DFT results

Formula & Space group & System & Theory & Surface energy [J/m^2] \\
\hline
Mo$_8$WTa$_2$ & No. 12 & (100) face, 15.5 Å thick & GGA-PBEsol & 3.51 \\
Hf$_4$CN$_3$ & No. 123 & (110) face, 11.3 Å thick & GGA-PBEsol & 1.76 \\